First-principles data

compound  symmetry  system  theory  remark  result
Na2CoGeO4  Pmn21  +1% biaxial strain parallel to (100)  DFT (PBEsol)  -  net magnetic moment 0.38 μB per atom
WSeTe  -  two-dimensional structure  PW91  -  electron affinity 3.60 eV
MgCd2Hg3Te6  P3m1  -  r2SCAN meta-GGA  -  formation energy -0.46 eV per atom
2H-barium manganite  P63/mmc  -  rSCAN  not the ground state  net magnetic moment 0.60 μB per atom